First-principles data

AlHf3S6 in I41/amd
functional: r²SCAN+rVV10
volume: 20.4 Å³/atom

ZnMgSe2 in R3m
functional: r²SCAN+rVV10
volume: 24.2 Å³/atom